At the HSE06 (partly with r2SCAN force constants) + T-matrix and Boltzmann transport level, the Ge_C defect in 3C-silicon carbide (F-43m) (charge +2, 2 unpaired electrons, no free-carrier scattering, 1e20 defects/cm³) (remark: the same calculation in r2SCAN missed its lab check on dopants that give free carriers; the defect's scattering is probably a little low; leaves out scattering by the defect's spin or reorientation; may not be converged in the phonon mesh; rough, as its electronic state depends on the k-points) shows a lattice thermal conductivity κL at 200 K of 263 W m-1 K-1, a lattice thermal conductivity κL at 400 K of 155 W m-1 K-1 and a lattice thermal conductivity κL at 600 K of 113 W m-1 K-1. According to PBEsol (partly with r2SCAN force constants) + T-matrix and Boltzmann transport, the Zn_C defect in diamond (carbon) (charge -2, no free-carrier scattering, 1e20 defects/cm³) (remark: the same calculation in r2SCAN missed its lab check on dopants that give free carriers; from a small supercell, whose images affect the defect strongly) has a lattice thermal conductivity κL at 200 K of 948 W m-1 K-1, a lattice thermal conductivity κL at 400 K of 491 W m-1 K-1 and a lattice thermal conductivity κL at 600 K of 418 W m-1 K-1.